Crystal & System & Functional & Remark & Result \\
\hline
silanol-terminated alpha-quartz SiO$_2$ (0001) surface, 9.7 OH nm⁻², all geminal & etch step (*O)2SiF2 + HF(g) → (*O)SiF3 + *OH (HF breaking the Si-O back bond, with a neighbouring group of the surface as the proton's relay), lateral cell area of 1.44 nm² & rev-vdW-DF2//r2SCAN+rVV10 & r2SCAN+rVV10 missed its lab check on barriers; a higher saddle may lie on the way; the saddle covers only a later part of the step & energy barrier from the adsorbed state 1.07 eV; energy of the TS referenced to the separated reactants 0.56 eV \\
amorphous InGaZnO4 of low density (5.24 g/cm³) & O atom (bonded to 2 In and 1 Zn; 3.55 Å from the defect) at interstitial H (charge -1; as a hydroxyl; nearest metals Ga at 2.5 Å, Zn at 2.5 Å, In at 2.7 Å, Zn at 3.0 Å and In at 3.1 Å) & r2SCAN meta-GGA & such values missed their lab check; a learned potential made the glass; it may ionize in a larger cell; metals trap two of the electrons, and in HSE06 such forms are almost never as stable as charge +1; includes a lasting rearrangement of the glass & ¹⁷O QCC (C_Q) 5.84 MHz; electric field gradient asymmetry parameter 0.55 \\
the reaction H2* → 2 H* on Mo(110) precovered with 7.1 F per nm² & 1.12 nm² cell & optB88-vdW//rev-vdW-DF2 & the same calculation in rev-vdW-DF2 missed its lab check on clean surfaces' barriers; the saddle has no imaginary mode on a rigid slab; the saddle is mainly another motion than the bond's breaking & reverse activation barrier from the separately adsorbed products 0.83 eV; E$_{TS}$ − E(gas-phase reactant) 0.04 eV; transition-state energy relative to that on the clean surface, both referenced to the gas phase 0.30 eV \\
Cu at the Σ7 (21$\bar{3}$0)[0001] STGB of Ru (hcp) & taking the place of ruthenium atoms, 1.64 solute atoms per square nanometre & PBEsol + Landauer transport & the same calculation in r2SCAN missed its lab check on pure metals' clean boundaries; may not be converged & solute-induced increase in specific grain boundary resistance 0.036 fΩ m²; area-normalized resistance 0.615 fΩ m²; average probability of electron reflection 47.3 %; area-normalized Landauer conductance 0.7687 ×10¹⁵ S/m² \\
non-crystalline HfO$_2$ with 6.7 surface OH groups per square nanometer & reaction OH* + HCOOH → O2CH* + H2O, 1.19 nm² supercell, gas pressure 10 Pa & transition-state theory on ωB97M-V//r2SCAN+rVV10 & r2SCAN+rVV10 missed its lab check on sticking probabilities; an upper limit; no saddle was found; one patch of a glass that a learned potential made & log10 of the reactive sticking coefficient at 250 °C 0.0 \\
gas-phase reaction AsH2(OH) → AsH + H2O & - & ωB97M(2)//PBE0-D3(BJ) & not checked against measurements & reaction enthalpy change, ΔH$_{rxn}$ (298 K) 124.5 kJ mol⁻¹ \\
gaseous TeF & - & PBE0-D3(BJ) & spin-orbit coupling is treated only roughly & r(Te-F) between the central atom and the ligand 1.904 Å; intrinsic atomic orbital charge on the central Te 0.54 e; net atomic charge of the central tellurium atom by Bader partitioning 0.66 e \\
dimerized Si(100)-(2×1) slab with one Si–NH$_2$ and one Si–H bond per dimer (all Si–NH$_2$ on the same side of the row) & band of the N-H stretch of NH bonded to Hf and Si (one mode per cell) at the reacting site after the step N-H* + HfCl4 → N-HfCl3* + HCl, lateral cell size 1.2 nm² & DFT (PBEsol) & the product may have lower forms & harmonic frequency ω 3315 cm-1 \\
gas-phase electron-impact dissociative ionization e + CoI(CO)$_2$ → Co(CO)$_2$⁺ + I + 2e & - & r2SCAN-D4//ωB97X-D3(BJ) & not checked against measurements & thermodynamic energy threshold E$_{thr}$ at 0 K 10.08 eV \\